Crystal  Case  Method  Remark  Lowest-formation-energy charge state across the whole amorphous InGaZn₄O₇ band gap [e]
interstitial Zn near the interface of amorphous HfO2 on amorphous InGaZn4O7  3.9 Å into the amorphous InGaZn4O7 from interface 2, bonded to 4 O at charge +2  TASK  one site in one model; shallow levels aren't counted; the defect moves or rebonds away from this site  2
interstitial Ga near the interface of amorphous Al2O3 on amorphous InGaZn4O7  1.0 Å into the amorphous InGaZn4O7 from interface 1, bonded to 5 O at charge +3, bonded to 3 O + 1 Zn at charge +1  HISS  one site in one model; shallow levels aren't counted; includes a wider rearrangement of the stack; the defect moves or rebonds away from this site  3